Computed values

tetragonal ordered NiRhAs₀.₅P₀.₅ (P4mm); r²SCAN; interband ε2 (3 eV) 20; interband ε2 (5 eV) 8.1
NH4CdPO4·H2O (Pnma); r2SCAN+rVV10; field gradient Vzz (N) 1.08 ×10²¹ V/m²; field gradient's asymmetry (N) 0.76; quadrupole coupling size (N) 0.532 MHz; highest NQR line (N) 0.500 MHz; field gradient Vzz (Cd) -2.42 ×10²¹ V/m²; field gradient's asymmetry (Cd) 0.10
triclinic C₁₂H₁₀BiCl₃N₂ (P1̄); r2SCAN+rVV10; gap slope with pressure -137 meV/GPa; computed gap slope with log volume 1.88 eV; computed least direct gap slope with log volume 1.80 eV; hydrostatic bulk modulus 13.7 GPa
hexagonal ScRhIn (P6̄2m); r²SCAN; colour CIELAB (L*) 75; colour CIELAB (a*) 2; colour CIELAB (b*) -4; colour CIELAB (C*) 4
triclinic InCr(BF₄)F₂ (P1); r2SCAN+U; shear modulus 8.7 GPa; Young's modulus 21.9 GPa; Poisson ratio 0.26; density 3.28 g/cm³; hydrostatic bulk modulus 13.1 GPa; universal anisotropy index 3.2
Fe4Co (R-3m); r²SCAN; interband ε2 (3 eV) 16; interband ε2 (5 eV) 5.8
tetragonal CdPa₂NpO₈ (I4̄m2); r²SCAN; computed least direct gap 1.34 eV; computed band gap with spin-orbit coupling 1.20 eV
triclinic C₁₆H₁₈Cu₃N₂O₁₈P₄ (P1̄); r2SCAN+rVV10; nearest neighbours (H–O) 0.98 Å; nearest neighbours (N–H) 1.03 Å; nearest neighbours (H–C) 1.08 Å; nearest neighbours (C–O) 1.25 Å; nearest neighbours (C–C) 1.38 Å; nearest neighbours (P–O) 1.51 Å
KSr2AcTe4 (P2/m); r2SCAN+rVV10; hole mass (along [101]) 0.71 m_e; hole mass (along b) 0.79 m_e; hole mass (along [10−1]) 1.3 m_e
cubic Y₂IrAu (Fm3̄m); r²SCAN; permittivity at 633 nm (ε1) -0.87; permittivity at 633 nm (ε2) 9.6
rhombohedral Y₇CoI₁₂ (R3̄); r2SCAN+rVV10; nearest neighbours (Y–Co) 2.60 Å; nearest neighbours (Y–I) 3.03 Å
NbPd5Zn4 (P4/mmm); r²SCAN; colour CIELAB (L*) 82; colour CIELAB (a*) 0.00; colour CIELAB (b*) 8; colour CIELAB (C*) 8